DFT results

crystal & space group & functional & Co quadrupolar coupling constant C_Q (absolute value) [MHz] & Co NQR frequency ν_NQR (highest line) [MHz] & electric field gradient V_zz at Rh [×10²¹ V/m²] & (V_xx − V_yy)/V_zz at the Rh site & electric field gradient V_zz at Ga [×10²¹ V/m²] & (V_xx − V_yy)/V_zz at the Ga site \\
\hline
Ti2Fe2CoRhGa2 & No. 115 & r²SCAN & 5.83 & 1.25 & 0.80 & 0.18 & -0.64 & 0.93 \\